DFT results

## C15 Laves phase BaPt₂
GGA-PBEsol results
phonon-limited resistivity at 300 K along the best direction: 26.04 μΩ cm
ratio of the highest to the lowest resistivity by direction: 1.00
phonon-limited resistivity at 77 K by Ziman's formula: 5.53 μΩ cm
rise of the phonon-limited resistivity with temperature at 300 K: 0.34 % per K
Drude lifetime of the electrons at 300 K: 13.5 fs
plasma energy in PBEsol: 3.73 eV

## L12 TaRh₃
GGA-PBEsol results
phonon-limited resistivity at 300 K along the best direction: 8.09 μΩ cm
ratio of the highest to the lowest resistivity by direction: 1.00
phonon-limited resistivity at 77 K by Ziman's formula: 1.00 μΩ cm
rise of the phonon-limited resistivity with temperature at 300 K: 0.37 % per K
Drude lifetime of the electrons at 300 K: 19.2 fs
plasma energy in PBEsol: 5.61 eV

## LiIr (P6₃/mmc)
r²SCAN results
phonon-limited resistivity at 300 K along the best direction: 7.15 μΩ cm
ratio of the highest to the lowest resistivity by direction: 513.40
phonon-limited resistivity at 77 K by Ziman's formula in r2SCAN: 1.87 μΩ cm
rise of the phonon-limited resistivity with temperature at 300 K in r2SCAN: 0.354 % per K
Drude lifetime of the electrons at 300 K in r2SCAN: 8.7 fs
plasma energy in r2SCAN: 7.23 eV

## BaRhH₂ (P4/mmm)
r²SCAN results
phonon-limited resistivity at 300 K along the best direction: 4.22 μΩ cm
ratio of the highest to the lowest resistivity by direction: 5.42
phonon-limited resistivity at 77 K by Ziman's formula in r2SCAN: 0.82 μΩ cm
rise of the phonon-limited resistivity with temperature at 300 K in r2SCAN: 0.59 % per K
Drude lifetime of the electrons at 300 K in r2SCAN: 33.3 fs
plasma energy in r2SCAN: 5.03 eV

## CaBi₂ (Cmcm)
GGA-PBEsol results
phonon-limited resistivity at 300 K along the best direction: 16.12 μΩ cm
ratio of the highest to the lowest resistivity by direction: 7.22
resistivity at 300 K of a square wire 8 nm wide: 29.6 μΩ cm

## SrAg₂As₂ (I4/mmm)
GGA-PBEsol results
phonon-limited resistivity at 300 K along the best direction: 73.09 μΩ cm
ratio of the highest to the lowest resistivity by direction: 1.08
phonon-limited resistivity at 77 K by Ziman's formula: 16.33 μΩ cm
rise of the phonon-limited resistivity with temperature at 300 K: 0.34 % per K
Drude lifetime of the electrons at 300 K: 4.5 fs
plasma energy in PBEsol: 3.76 eV

## RbAuZn (P4/nmm)
GGA-PBEsol results
phonon-limited resistivity at 300 K along the best direction: 14.46 μΩ cm
ratio of the highest to the lowest resistivity by direction: 11.04
resistivity at 300 K of a square wire 8 nm wide: 29.0 μΩ cm

## Sc₂CSb (P6₃/mmc)
GGA-PBEsol results
phonon-limited resistivity at 300 K along the best direction: 19.00 μΩ cm
ratio of the highest to the lowest resistivity by direction: 8.57
phonon-limited resistivity at 77 K by Ziman's formula: 5.49 μΩ cm
rise of the phonon-limited resistivity with temperature at 300 K: 0.354 % per K
Drude lifetime of the electrons at 300 K: 9.5 fs
plasma energy in PBEsol: 4.38 eV

## Ta2WRu (Fm-3m)
GGA-PBEsol results
phonon-limited resistivity at 300 K along the best direction: 8.68 μΩ cm
ratio of the highest to the lowest resistivity by direction: 1.00
phonon-limited resistivity at 77 K by Ziman's formula: 1.20 μΩ cm
rise of the phonon-limited resistivity with temperature at 300 K: 0.37 % per K
Drude lifetime of the electrons at 300 K: 35.5 fs
plasma energy in PBEsol: 3.98 eV

## YAgSb2 (P4/nmm)
GGA-PBEsol results
phonon-limited resistivity at 300 K along the best direction: 14.22 μΩ cm
ratio of the highest to the lowest resistivity by direction: 3.60
phonon-limited resistivity at 77 K by Ziman's formula: 3.44 μΩ cm
rise of the phonon-limited resistivity with temperature at 300 K: 0.35 % per K
Drude lifetime of the electrons at 300 K: 10.5 fs
plasma energy in PBEsol: 4.98 eV

## BaHg₃ (P6₃/mmc)
r²SCAN results
phonon-limited resistivity at 300 K along the best direction: 47.23 μΩ cm

## Sc₂TcZn (P4/mmm)
r²SCAN results
phonon-limited resistivity at 300 K along the best direction: 24.30 μΩ cm
ratio of the highest to the lowest resistivity by direction: 1.34
phonon-limited resistivity at 77 K by Ziman's formula in r2SCAN: 5.12 μΩ cm
rise of the phonon-limited resistivity with temperature at 300 K in r2SCAN: 0.357 % per K
Drude lifetime of the electrons at 300 K in r2SCAN: 5.9 fs
plasma energy in r2SCAN: 5.33 eV